First-principles data

Formula  Space group  System  Functional  Remark  Result
Sn6Ge7Si3  Pm  -  TPSS  -  theoretical band gap 0.0 eV
Y2C3N6  C2/m  under biaxial strain of -2.4% in the (001) plane  r²SCAN  doubtful  hole mass (harmonic mean over directions) 1.552 m_e